Calculated properties

Q: What does PET-OMat-S+D3(BJ) (machine-learned potential) give for Sn_Te in stannite Cu₂ZnGeTe₄ (1 in every 16 substituted)?
A: The substitution energy is 1.15 eV.

Task: estimate the SOGGA result for La_Ti in Ni4 Ti3 (R-3) (1 in every 12 substituted) (remark: doubtful: it includes the strain energy of another functional's geometry).
Answer: substitution energy 1.37 eV

Q: What does r2SCAN give for Ir_Ca in Ca1 O5 V2 (P2₁/m) (1 in every 4 substituted)?
A: The substitution energy is 8.61 eV.

Task: estimate the PBEsol result for Sb_Sn in A15 Ta₃Sn (1 in every 16 substituted).
Answer: substitution energy -0.26 eV

Task: estimate the SOGGA result for Au_Ni in Al4 Ni1 Pt2 Ru1 (I4/mmm) (1 in every 4 substituted).
Answer: substitution energy 0.74 eV

Task: estimate the LDA result for Ir_Rh (site 1 of 2) in Al4 Co1 Rh2 (P4/mmm) (1 in every 8 substituted).
Answer: substitution energy 0.04 eV

Q: What does HSE06 give for Pt substituting for Li (next to 1 As, 3 Li and 2 Sb) in Cs2Li4AsSb (Pmm2) (1 in 16)?
A: The substitution energy is 0.82 eV.

Task: estimate the PBEsol result for Cr_Al in B2 IrAl (1 in every 16 substituted).
Answer: substitution energy 2.02 eV